Computed values

r2SCAN+rVV10 gives the added Ru atom (originally bonded to 3 Ru) carrying 2 CO on Ru(0001) + adatom (1.57 nm² cell) (remark: a state may be metastable; its electronic state is in doubt) a Bader charge of the Ru atom of 0.37 e, a total Bader charge of the ligands of -0.44 e, an outward displacement of the Ru atom of 0.23 Å, a length of the Ru atom's shortest bond to the surface of 2.42 Å and a number of the Ru atom's remaining bonds to the surface of 3.